Simulation summary

Calculations on Ag5 Pt6 (No. 12) with r2SCAN+SOC yield a N(E) within ~0.4 eV of EF of 0.605 states/eV per atom. Calculations on Ag1 Cd1 Cu1 Ge1 Se2 Te2 (No. 1) with hybrid DFT (HSE06) yield a mixing energy relative to Ag₂CdGeSe₂Te₂ and Cu₂CdGeSe₂Te₂ in the C2 structure of 1.848 meV atom⁻¹. Calculations on the Sn1 V1(001) surface (No. 139) (22.3 Å slab) with rSCAN yield an electron work function of 4.51 eV. Calculations on BeRuSi (Fmm2) with SevenNet-0 (machine-learned potential) yield an average volume per atom of 11.5 A^3/atom. Calculations on gold substituting for germanium (AuGe) in Cu2Sb-type MnAlGe (substituted fraction x = 1/8) with hybrid DFT (HSE06) (remark: doubtful: it includes the strain energy of another functional's geometry) yield a substitutional energy of -0.33 eV. With SevenNet-l3i5 (machine-learned potential), we obtain for the Ba2 O1 P2 Sr2(100) surface (No. 139) (9.6 Å slab) a specific surface energy of 0.50 J m⁻². With hybrid DFT (HSE06), we obtain for a neutral scandium antisite on the nickel site (ScNi) in Al1 Ni1 O4 Sc1 (No. 74) (supercell of 28 atoms) (remark: not the ground state) a calculated maximum bandgap in the neighbourhood of the Fermi energy of 1.656 eV, a calculated highest occupied to lowest unoccupied eigenvalue gap of 0.000 eV, a net spin magnetic moment per cell of 5 Bohr magnetons and a maximum site-projected spin moment of 1.728 Bohr magnetons. With DFT (PBEsol), we obtain for Mo2 Ta1 W1 (No. 123) an elastic stiffness c13 of 170.8 GPa, an elastic stiffness c33 of 476.6 GPa, an elastic stiffness c44 of 108.8 GPa, a Poisson's ratio (Hill) of 0.303, a longitudinal sound velocity vl (polycrystalline) of 5.506 km s⁻¹ and an aggregate shear-wave velocity VS of 2.928 km s⁻¹.